Crystal, Space group, Case, Method, Result
Ba2ThN2, "P-3m1, #164", (10-12) slab, r2SCAN+rVV10, surface energy 0.56 J/m²
MgZnSnSe4, "I-4, #82", -, r2SCAN+rVV10, net magnetic moment 0.00 μB per atom
LaIn, "I4/mmm, #139", -, r2SCAN, formation energy -0.66 eV per atom
SrPt2Ge2, "I4/mmm, #139", -, PBE, formation energy -0.74 eV per atom